Calculated properties

formula	space group	case	functional	mean density of states in a window of roughly ±0.4 eV centred on E_F [states/eV per atom]
Co-Ga-Al compound CoGa4Al	I4/mcm	neutral vacant Ga site (VGa), 24 atoms/cell	DFT (PBEsol)	0.401